transition-state theory on rev-vdW-DF2//r2SCAN+rVV10 (no better than guessing on published processes) gives the initial uptake of tetrakis(dimethylamido)hafnium after the inhibitor (dimethylamino)trimethylsilane (100 Pa; a layer with a one-molecule gap in each cell wherever it stays) on TiN(111), with a full layer of NH in the places of the next N versus amorphous HfO2 with 6.7 OH per nm² (p_precursor = 10 Pa) (remark: this method missed its lab check on sticking probabilities; first steps on ideal surfaces, not a film's selectivity; one patch of a glass that a learned potential made; this approach missed its lab check on selectivity; uptake on HfO2 is rough) a log10 of the uptake rate on NH-covered TiN over that on HfO2 (150 °C) of -7.3 and a log10 of the uptake rate on NH-covered TiN over that on HfO2 (250 °C) of -5.8.